r²SCAN predicts that GaRhCoMg (F$\bar{4}$3m) has a ratio of absorption cross-section to particle volume for a small sphere suspended in water at wavelengths of 400 to 700 nm of 22 μm²/μm³ and a ratio of absorption cross-section to particle volume for a small sphere suspended in water at wavelengths of 700 to 1350 nm of 4.7 μm²/μm³.
r²SCAN predicts that Zr$_{3}$YN$_{4}$ (Cmmm) has a ratio of absorption cross-section to particle volume for a small sphere suspended in water at wavelengths of 400 to 700 nm of 57 μm²/μm³ and a ratio of absorption cross-section to particle volume for a small sphere suspended in water at wavelengths of 700 to 1350 nm of 1.2 μm²/μm³.
r²SCAN gives Al$_{2}$YLa$_{3}$ (Pmc2$_{1}$) a ratio of absorption cross-section to particle volume for a small sphere suspended in water at wavelengths of 400 to 700 nm of 15 μm²/μm³ and a ratio of absorption cross-section to particle volume for a small sphere suspended in water at wavelengths of 700 to 1350 nm of 4.2 μm²/μm³.
r²SCAN gives NbTa$_{4}$Zr (P$\bar{3}$m1) a ratio of absorption cross-section to particle volume for a small sphere suspended in water at wavelengths of 400 to 700 nm of 20 μm²/μm³ and a ratio of absorption cross-section to particle volume for a small sphere suspended in water at wavelengths of 700 to 1350 nm of 2.9 μm²/μm³.
r²SCAN gives GaZrRh$_{2}$ (I4/mmm) a ratio of absorption cross-section to particle volume for a small sphere suspended in water at wavelengths of 400 to 700 nm of 11 μm²/μm³ and a ratio of absorption cross-section to particle volume for a small sphere suspended in water at wavelengths of 700 to 1350 nm of 4.7 μm²/μm³.
r²SCAN gives Mo$_{3}$W$_{4}$ (I4/mmm) a ratio of absorption cross-section to particle volume for a small sphere suspended in water at wavelengths of 400 to 700 nm of 9.5 μm²/μm³ and a ratio of absorption cross-section to particle volume for a small sphere suspended in water at wavelengths of 700 to 1350 nm of 5.2 μm²/μm³.
r²SCAN gives In$_{4}$MgSr$_{5}$ (P4/mmm) a ratio of absorption cross-section to particle volume for a small sphere suspended in water at wavelengths of 400 to 700 nm of 31 μm²/μm³ and a ratio of absorption cross-section to particle volume for a small sphere suspended in water at wavelengths of 700 to 1350 nm of 6.9 μm²/μm³.
r²SCAN+rVV10 gives FrKSb3 (Fmmm) a ratio of absorption cross-section to particle volume for a small sphere suspended in water at wavelengths of 400 to 700 nm of 8.0 μm²/μm³ and a ratio of absorption cross-section to particle volume for a small sphere suspended in water at wavelengths of 700 to 1350 nm of 5.5 μm²/μm³.
r²SCAN+rVV10 predicts that TlInBi (P-6m2) has a ratio of absorption cross-section to particle volume for a small sphere suspended in water at wavelengths of 400 to 700 nm of 9.7 μm²/μm³ and a ratio of absorption cross-section to particle volume for a small sphere suspended in water at wavelengths of 700 to 1350 nm of 2.8 μm²/μm³.
r²SCAN gives InSr$_{3}$Li$_{2}$ (P$\bar{3}$m1) a ratio of absorption cross-section to particle volume for a small sphere suspended in water at wavelengths of 400 to 700 nm of 41 μm²/μm³ and a ratio of absorption cross-section to particle volume for a small sphere suspended in water at wavelengths of 700 to 1350 nm of 12 μm²/μm³.
r²SCAN predicts that Cs2YHg3F12 (R-3m) has a ratio of absorption cross-section to particle volume for a small sphere suspended in water at wavelengths of 400 to 700 nm of 3.3 μm²/μm³ and a ratio of absorption cross-section to particle volume for a small sphere suspended in water at wavelengths of 700 to 1350 nm of 5.5 μm²/μm³.
r²SCAN gives Ba2IrPtAl4 (Amm2) a ratio of absorption cross-section to particle volume for a small sphere suspended in water at wavelengths of 400 to 700 nm of 26 μm²/μm³ and a ratio of absorption cross-section to particle volume for a small sphere suspended in water at wavelengths of 700 to 1350 nm of 7.1 μm²/μm³.
r²SCAN gives Zn$_{2}$Sc (Imma) a ratio of absorption cross-section to particle volume for a small sphere suspended in water at wavelengths of 400 to 700 nm of 24 μm²/μm³ and a ratio of absorption cross-section to particle volume for a small sphere suspended in water at wavelengths of 700 to 1350 nm of 6.1 μm²/μm³.
r²SCAN predicts that Zn$_{8}$AgCu$_{4}$ (I4/mmm) has a ratio of absorption cross-section to particle volume for a small sphere suspended in water at wavelengths of 400 to 700 nm of 9.8 μm²/μm³ and a ratio of absorption cross-section to particle volume for a small sphere suspended in water at wavelengths of 700 to 1350 nm of 2.6 μm²/μm³.
r²SCAN gives ZnRuLa$_{4}$ (F$\bar{4}$3m) a ratio of absorption cross-section to particle volume for a small sphere suspended in water at wavelengths of 400 to 700 nm of 16 μm²/μm³ and a ratio of absorption cross-section to particle volume for a small sphere suspended in water at wavelengths of 700 to 1350 nm of 3.8 μm²/μm³.
r²SCAN predicts that Ca5Pd4Ag (P4/mmm) has a ratio of absorption cross-section to particle volume for a small sphere suspended in water at wavelengths of 400 to 700 nm of 41 μm²/μm³ and a ratio of absorption cross-section to particle volume for a small sphere suspended in water at wavelengths of 700 to 1350 nm of 3.1 μm²/μm³.